compound  space group  functional  bulk modulus B0 [GPa]
cubic antiperovskite Ca3BiN  -  r2SCAN  59
triclinic K2Li2Ba4Ag4Po3Te9  P1  r2SCAN+rVV10  33